First-principles data

| Compound | Space group | Case | Functional | Result |
|---|---|---|---|---|
| Sc3RuGa2Al3 | P-62m | - | WC | DOS near EF (about ±0.2 eV) 0.540 states/eV per atom |
| tetragonal Y4NiCu3 | P4/mmm, tetragonal | lattice fixed to that of Sc4NiCu3 | WC+SOC | DOS near EF (about ±0.2 eV) 0.633 states/eV per atom |
| ZrIr2Pd | P4/mmm | - | HSE | DOS near EF (about ±0.2 eV) 0.446 states/eV per atom; mean Fermi speed 6.129 10⁵ m/s; Voigt–Reuss–Hill shear modulus 148.0 GPa; aggregate Young's modulus Y (VRH) 373.5 GPa; elastic tensor component C11 415.6 GPa; elastic tensor component C12 172.3 GPa |
| hexagonal Mg3Cu2Ag3 | P-62m, hexagonal | - | r²SCAN | DOS near EF (about ±0.2 eV) 0.312 states/eV per atom |
| orthorhombic YRuIr | Imma, orthorhombic | (001) biaxial strain, ε = -3% | LDA | DOS near EF (about ±0.2 eV) 0.937 states/eV per atom |
| Y2RuZn2 | I4/mmm | on the lattice of Sc2RuZn2 | LDA (VWN) | DOS near EF (about ±0.2 eV) 0.422 states/eV per atom |
| tetragonal Mo2RuRh3Si2 | I4mm, tetragonal | under uniaxial strain of -0.8% in the [110] direction | LDA | DOS near EF (about ±0.2 eV) 0.470 states/eV per atom |
| tetragonal PdSe | P42/mmc, tetragonal | external pressure of 6 GPa | GGA-PBEsol | DOS near EF (about ±0.2 eV) 0.284 states/eV per atom; mean Fermi speed 2.957 10⁵ m/s; orientationally averaged unscreened plasma frequency 1.852 eV; intraband plasma frequency ωp (E ∥ ab) 1.611 eV; Drude plasma energy ħω_p along the c axis 2.258 eV; ρ0λ averaged over transport directions 51.67 10⁻¹⁶ Ω m² |